Simulation summary

Sc2AsSe [Pmmn]; DFT (PBEsol); lowest zone-center optical phonon frequency (negative if imaginary) 87.68 cm⁻¹
LaMnSiN [P4/nmm]; r2SCAN meta-GGA (remark: doubtful); lowest zone-center optical phonon frequency (negative if imaginary) 104.8 cm⁻¹
Mn4Sb2AsP [P-3m1]; DFT (PBEsol); lowest zone-center optical phonon frequency (negative if imaginary) 89.51 cm⁻¹
CaLaPd2Pb2 [P-3m1]; MACE-MPA-0 (machine-learned potential); lowest zone-center optical phonon frequency (negative if imaginary) -33.00 cm⁻¹
Hf4Sb2AsP [P-3m1]; DFT (PBEsol); lowest zone-center optical phonon frequency (negative if imaginary) 76.70 cm⁻¹
C6H3F3 [C2/c], at 6 GPa; HSE06+D3(BJ); lowest zone-center optical phonon frequency (negative if imaginary) 55.63 cm⁻¹
PdPtZnTe6 [P312]; MACE-MPA-0 (machine-learned potential); lowest zone-center optical phonon frequency (negative if imaginary) 34.02 cm⁻¹
TiFeGa [I4mm]; DFT (PBEsol); lowest zone-center optical phonon frequency (negative if imaginary) 186.2 cm⁻¹
V2CrCo9 [P4/mmm]; DFT (PBEsol); lowest zone-center optical phonon frequency (negative if imaginary) 134.5 cm⁻¹
AuPdNiGa [Pmmm]; DFT (PBEsol) (remark: doubtful: it relaxed to a cell whose proportions differ from the given one's by over 8%); lowest zone-center optical phonon frequency (negative if imaginary) 84.15 cm⁻¹; power reflection coefficient at 589 nm 63.81 %; n(589 nm) 2.966; imaginary part of the refractive index at 589 nm 4.129; n(193 nm) 1.541; imaginary part of the refractive index at 193 nm 1.861
Cu3CS4 [I-42m]; PET-OMat-S (machine-learned potential); lowest zone-center optical phonon frequency (negative if imaginary) 87.77 cm⁻¹
Sc4InC2Pb [P-6m2]; HSE06 hybrid DFT; lowest zone-center optical phonon frequency (negative if imaginary) 49.98 cm⁻¹
Cs3KRb2Se6 [Imm2]; SevenNet-l3i5 (machine-learned potential); lowest zone-center optical phonon frequency (negative if imaginary) 34.17 cm⁻¹
SrZnSSe [R3m]; DFT (PBEsol); lowest zone-center optical phonon frequency (negative if imaginary) 54.11 cm⁻¹; average electronic part of the relative permittivity 7.474; n_∞ (orientational average) 2.734
CmPt2 [Fd-3m]; DFT (PBEsol); lowest zone-center optical phonon frequency (negative if imaginary) 46.30 cm⁻¹
Fe3Co3Pt2 [Fmmm]; DFT (PBEsol); lowest zone-center optical phonon frequency (negative if imaginary) 76.02 cm⁻¹
Sr2RuPdZn [Imm2]; MACE-MPA-0 (machine-learned potential); lowest zone-center optical phonon frequency (negative if imaginary) 77.32 cm⁻¹
BaPdGa [P2_1/c]; DFT (PBEsol); lowest zone-center optical phonon frequency (negative if imaginary) 40.80 cm⁻¹
Y2Pt3PdZn2 [P3m1]; PET-OMAD-S (machine-learned potential); lowest zone-center optical phonon frequency (negative if imaginary) 59.16 cm⁻¹
Y3In2N5 [Immm]; SevenNet-0 (machine-learned potential); lowest zone-center optical phonon frequency (negative if imaginary) 83.51 cm⁻¹
Ba2Mg4InSn3 [P-4m2]; PET-OMat-S (machine-learned potential); lowest zone-center optical phonon frequency (negative if imaginary) 11.43 cm⁻¹
Lu3InC [Pm-3m]; r2SCAN meta-GGA; lowest zone-center optical phonon frequency (negative if imaginary) 92.83 cm⁻¹
CaAgPb2 [P4/nmm]; r2SCAN meta-GGA; lowest zone-center optical phonon frequency (negative if imaginary) 13.56 cm⁻¹
half-Heusler MgCuSb, +3% (001) biaxial strain; DFT-LDA; lowest zone-center optical phonon frequency (negative if imaginary) 157.8 cm⁻¹